Simulation summary

B4 zinc monoxide, point defect As_O, charge +1, spin 1, about C1 symmetry, nucleus: Zn with 3 O at 1.92 Å and 1 As at 2.47 Å, 2.47 Å from the atom with the most spin
functional: PBEsol on HSE06 geometries
remark: the isotropic part lacks core polarization
isotropic hyperfine coupling constant of ⁶⁷Zn: 0.37 MHz
axial component (A∥ − A_iso)/2 of the ⁶⁷Zn hyperfine tensor: 5.22 MHz